Simulation summary

YAlO$_{2}$S (space group P4mm, tetragonal) by PBEsol -> frequency of the lowest Γ-point optical mode (negative values denote imaginary frequencies) 205.1 1/cm, average high-frequency dielectric constant 4.663, long-wavelength index of refraction (isotropic average) 2.159, linear birefringence (e-ray index minus o-ray index) -0.012
CdSiS$_{3}$ (space group R$\bar{3}$, rhombohedral) by r²SCAN -> heat of formation -0.62 eV per atom
FrInO2 (space group I-42d), -2% uniaxial strain along [100] by PBEsol (remark: without LO-TO splitting) -> highest optical phonon frequency at Γ 663 1/cm
Mg2InPN4 (space group Pmn21) by r²SCAN (remark: without LO-TO splitting) -> highest optical phonon frequency at Γ 910 1/cm
ordered Sn$_{0.375}$Si$_{0.125}$Ge$_{0.5}$ (space group R3m, rhombohedral) by optB88-vdW -> average DOS within approximately ±0.2 eV of the Fermi level 0.127 states/eV per atom
HgSb$_{2}$Se$_{2}$Cl$_{2}$ (space group C2/m, monoclinic) by optB88-vdW -> average volume per atom 27.3 Å3/atom
wurtzite MgTe (space group P6$_{3}$mc, hexagonal), at a pressure of 2 GPa by sX-LDA -> theoretical smallest valence-to-conduction band gap at the same k-point 3.296 eV [experimental value: MgTe (β, wurtzite, P63mc) at ambient pressure: band gap 3.49 eV (direct)]
Rh$_{3}$PdGa$_{2}$ (space group P2/m, monoclinic) by HISS -> average volume per atom 13.6 Å3/atom